First-principles data

At the LDA level, a neutral O self-interstitial in monteponite (CdO) (32-atom cell, O-rich) (remark: doubtful: it includes the strain energy of another functional's geometry) shows a formation energy of 0.67 eV. According to r2SCAN, a neutral Cu vacancy (site 2 of 3) in NiCu3 in C2/m (32-atom cell, Ni-rich) has a formation energy of 1.41 eV. According to r2SCAN+D3(BJ), a neutral Zn monovacancy (site 1 of 3) in Hg2Zn3S3Se2 in R3m (40-atom cell, from the pure elements) (remark: doubtful) has a formation energy of 2.67 eV. According to SCAN, a neutral Al self-interstitial in Ti2AlN in R3m (28-atom cell, from the pure elements) (remark: doubtful: it includes the strain energy of another functional's geometry) has a formation energy of 1.88 eV.